## hexagonal zinc telluride (P6₂22, #180)
BLYP+D3(BJ) results
effective mass of electrons: 0.07 m₀
experiment: ZnTe (cubic, F-43m): electron mass 0.122 m_e